Computed values

compound; system; functional; remark; initial-state contribution to the O 1s binding energy shift from the average over O atoms in the defect-free film [eV]; defect-induced initial-state shift in the O 1s binding energy of the same atom [eV]
amorphous oxide with a metal composition of In:Ga:Zn = 1:3:2; "O atom (bonded to 1 Ga and 2 Zn; 3.65 Å from the defect) at interstitial H (charge +1; as a hydroxyl; nearest metals Zn at 2.4 Å, Zn at 2.5 Å, In at 2.6 Å, Ga at 2.6 Å and In at 2.7 Å)"; r²SCAN; "not checked against measurements; a learned potential made the glass; without the cell's charged background, about 0.2 eV higher per unit of positive charge; with the core hole its sign may differ"; -0.34; -0.02